Calculated properties

amorphous InGaZnO_x (In/Ga/Zn molar ratio 2/1/1), O atom (bonded to 1 Ga and 3 Zn; 2.84 Å from the defect) at an O vacancy (charge 0; the missing O was bonded to 2 Ga and 1 Zn; nearest metals Zn at 1.5 Å, Ga at 1.6 Å, Ga at 2.3 Å, Ga at 2.5 Å and Ga at 3.4 Å); r2SCAN meta-GGA (remark: such values missed their lab check; a learned potential made the glass); quadrupole coupling C_Q of ¹⁷O: -2.81 MHz; field-gradient asymmetry η: 0.51
amorphous InGaZnO_x (In/Ga/Zn molar ratio 4/1/1), O atom (bonded to 3 In and 1 Zn at 2.03 to 2.33 Å), defect-free, quenched sample 4; r2SCAN with semicore states (remark: such values missed their lab check; a learned potential made the glass); quadrupole coupling C_Q of ¹⁷O: 1.93 MHz
amorphous InGaZnO_x (In/Ga/Zn molar ratio 2/2/1), O atom (bonded to 2 In and 1 Ga; 3.96 Å from the defect) at interstitial H (charge -1; as H on metal; nearest metals In at 1.8 Å, Ga at 2.7 Å, In at 2.9 Å, Ga at 3.3 Å and Ga at 3.7 Å); r2SCAN meta-GGA (remark: such values missed their lab check; a learned potential made the glass; usually not the lowest form at this charge; includes a lasting rearrangement of the glass); quadrupole coupling C_Q of ¹⁷O: 5.35 MHz; field-gradient asymmetry η: 0.62
Ga-Zn-O in the amorphous phase (Ga:Zn at. ratio 2:1), O atom (bonded to 3 Ga; to 2 Ga and 1 Zn without the defect; 3.40 Å from the defect) at an O vacancy holding one H (charge -1; as H on metal; the missing O was bonded to 2 Ga and 1 Zn; nearest metals Ga at 1.3 Å, Ga at 2.0 Å, Zn at 2.1 Å, Ga at 3.1 Å and Ga at 3.3 Å); LAK on r2SCAN geometries (remark: such values missed their lab check; a learned potential made the glass; metals trap two of the electrons, and in HSE06 such forms are almost never as stable as charge +1; the sign means little, as η is near 1); quadrupole coupling C_Q of ¹⁷O: 3.94 MHz
amorphous InGaZnO_x (In/Ga/Zn molar ratio 4/2/3), O atom (bonded to 3 In and 1 Zn; 3.00 Å from the defect) at an O vacancy (charge 0; the missing O was bonded to 1 In, 1 Ga and 1 Zn; nearest metals Ga at 1.5 Å, In at 1.7 Å, Zn at 2.3 Å, In at 3.2 Å and Zn at 3.4 Å); HSE06 on r2SCAN geometries (remark: such values missed their lab check; a learned potential made the glass); quadrupole coupling C_Q of ¹⁷O: 1.08 MHz
amorphous InGaZnO_x (In/Ga/Zn molar ratio 5/1/3), O atom (bonded to 2 Ga and 2 Zn at 1.87 to 2.27 Å), defect-free, quenched sample 2; LAK on r2SCAN geometries (remark: such values missed their lab check; a learned potential made the glass); quadrupole coupling C_Q of ¹⁷O: 3.09 MHz
In-Ga-O in the amorphous phase (In:Ga at. ratio 1:2), O atom (bonded to 1 In and 2 Ga; 2.85 Å from the defect) at an O vacancy (charge +2; the missing O was bonded to 4 Ga; nearest metals Ga at 2.1 Å, Ga at 2.1 Å, Ga at 2.1 Å, Ga at 2.2 Å and Ga at 3.3 Å); LAK on r2SCAN geometries (remark: such values missed their lab check; a learned potential made the glass; the sign means little, as η is near 1); quadrupole coupling C_Q of ¹⁷O: 4.44 MHz
amorphous Ga-Zn oxide (Ga:Zn = 5:1), O atom (bonded to 3 Ga; to 4 Ga without the defect; 3.98 Å from the defect) at interstitial H (charge -1; as a hydroxyl; nearest metals Ga at 2.3 Å, Ga at 2.4 Å, Ga at 2.4 Å, Ga at 2.9 Å and Ga at 3.0 Å); HSE06 on r2SCAN geometries (remark: such values missed their lab check; a learned potential made the glass; metals trap two of the electrons, and in HSE06 such forms are almost never as stable as charge +1); quadrupole coupling C_Q of ¹⁷O: 6.14 MHz
amorphous InGaZnO_x (In/Ga/Zn molar ratio 10/1/1), O atom (bonded to 2 Ga and 1 Zn; 3.12 Å from the defect) at an O vacancy (charge +2; the missing O was bonded to 2 In, 1 Ga and 1 Zn; nearest metals Zn at 1.9 Å, In at 2.3 Å, In at 2.5 Å, Ga at 2.5 Å and Ga at 3.6 Å); HSE06 on r2SCAN geometries (remark: such values missed their lab check; a learned potential made the glass); quadrupole coupling C_Q of ¹⁷O: 4.69 MHz
amorphous InGaZnO_x (In/Ga/Zn molar ratio 2/3/1), O atom (bonded to 1 In and 2 Ga; 3.28 Å from the defect) at an O vacancy (charge +2; the missing O was bonded to 2 Ga and 1 Zn; nearest metals Zn at 1.6 Å, Ga at 2.4 Å, Ga at 2.7 Å, Zn at 3.5 Å and Ga at 3.5 Å); LAK on r2SCAN geometries (remark: such values missed their lab check; a learned potential made the glass); quadrupole coupling C_Q of ¹⁷O: 4.21 MHz
amorphous InGaZnO4 of low density (5.24 g/cm³), O atom (of a hydroxyl; neighbours Ga at 1.87 Å (which has 4 O), Zn at 2.01 Å (5 O); H at 0.968 Å; 0.97 Å from the defect) at interstitial H (charge -1; as a hydroxyl; nearest metals Ga at 2.4 Å, Zn at 2.5 Å, Ga at 2.6 Å, Zn at 2.6 Å and Zn at 3.0 Å); LAK on r2SCAN geometries (remark: such values missed their lab check; a learned potential made the glass; metals trap two of the electrons, and in HSE06 such forms are almost never as stable as charge +1; includes a lasting rearrangement of the glass); quadrupole coupling C_Q of ¹⁷O: -7.00 MHz; field-gradient asymmetry η: 0.62
amorphous InGaZnO_x (In/Ga/Zn molar ratio 3/1/1), O atom (neighbours Ga at 1.86 Å (which has 5 O), Ga at 1.90 Å (4 O), In at 2.05 Å (5 O); 2.48 Å from the defect) at an O vacancy holding one H (charge +1; as H on metal; the missing O was bonded to 3 In and 1 Ga; nearest metals Ga at 1.7 Å, In at 2.3 Å, In at 2.6 Å, In at 2.7 Å and In at 3.3 Å); r2SCAN meta-GGA (remark: such values missed their lab check; a learned potential made the glass); quadrupole coupling C_Q of ¹⁷O: 5.35 MHz; field-gradient asymmetry η: 0.20